{"compound": "UPtP2", "space_group": "P4/nmm, no. 129", "method": "DFT (PBEsol)", "remark": "without LO-TO splitting", "top optical phonon [cm-1]": 344}
{"compound": "SrCu3InTe4", "space_group": "Ama2, no. 40", "method": "PBE0", "theoretical band gap [eV]": 2.12}
{"compound": "Cd4Sn3S7", "space_group": "Imm2, no. 44", "method": "r2SCAN meta-GGA", "density of states within about 0.4 eV of the Fermi level [states/eV per atom]": 0.082}
{"compound": "YScAu2Ge2", "space_group": "P3m1", "method": "HSE06 hybrid DFT", "theoretical band gap [eV]": 0.00}
{"compound": "CrRu8", "space_group": "I4/mmm, no. 139", "method": "DFT (PBEsol)", "volume [Å³/atom]": 13.2}
{"compound": "Sn2SSe", "system": "nanosheet", "method": "PBE0@PBE", "electron affinity [eV]": 2.85}
{"compound": "Ti4GeC2P", "space_group": "P-6m2", "system": "-1% uniaxial strain along [11-20]", "method": "r2SCAN meta-GGA", "density of states within about 0.2 eV of the Fermi level [states/eV per atom]": 0.377, "energy relative to the unstrained cell [meV/atom]": 1.165, "uniaxial stress, positive in tension [GPa]": -2.802}
{"compound": "Cs2PoI6", "space_group": "Fm-3m, no. 225", "method": "r2SCAN+D3(BJ)-ATM", "energy of formation [eV/atom]": -1.26}
{"compound": "Co3Al2", "space_group": "P4/mmm, no. 123", "system": "biaxially strained by +1.5% in the (001) plane, cell otherwise fixed", "method": "DFT-LDA", "density of states within about 0.2 eV of the Fermi level [states/eV per atom]": 0.769, "spin polarisation near the Fermi level [%]": -35.70, "largest spin moment on one atom [μB]": 1.760}
{"compound": "Mn5Co6Ga", "space_group": "Cmmm, no. 65", "method": "r2SCAN meta-GGA", "theoretical band gap [eV]": 0.00}
{"compound": "hexagonal WC", "space_group": "P-6m2", "method": "GW (G0W0 from PBE)", "theoretical band gap [eV]": 0.00, "experiment": "band gap 0 eV (a metal, no gap)"}
{"compound": "InGa2Se4", "space_group": "P-42m, no. 111", "system": "+2.4% (100) biaxial strain", "method": "BEEF-vdW", "volume [Å³/atom]": 29.6}
{"compound": "Sc3HfZn4", "space_group": "P4/mmm, no. 123", "method": "BLYP", "energy of formation [eV/atom]": -0.33}
{"compound": "LaPd2Ga", "space_group": "P6_3/mmc, no. 194", "method": "DFT (PBEsol)", "energy of formation [eV/atom]": -0.83}
{"compound": "SnInO4", "space_group": "I-4m2", "system": "-3.6% biaxial strain in the (110) plane", "method": "WC", "density of states within about 0.2 eV of the Fermi level [states/eV per atom]": 1.116}
{"compound": "CdPbSeTe", "space_group": "P4/nmm", "system": "at 4 GPa", "method": "r2SCAN meta-GGA", "volume [Å³/atom]": 27.5}